First-principles data

DFT-r2SCAN gives Ti2Ni5Rh [Pbam] a magnetic moment per atom of 0.07 μB per atom.

DFT-r2SCAN gives TlCuCr₄Se₈ [F4̄3m, cubic] a magnetic moment per atom of 0.85 μB per atom.